Crystal	Symmetry	System	Theory	Remark	Isotropic ²⁹Si hyperfine parameter A_iso [MHz]	Axial spin-dipolar term b of the ²⁹Si A-tensor (A∥ = a_iso + 2b) [MHz]
4H-SiC	P63mc	vanadium-for-Si substitution next to a C interstitial, 4H polytype, charge 0, spin 1/2, on the quasi-cubic site of Si, about Cs symmetry, nucleus: Si with 4 C at 1.86 to 1.90 Å, 3.11 Å from the atom with the most spin, mean of 2 alike	PBEsol on HSE06 geometries	the isotropic part lacks core polarization	-27.6	-1.49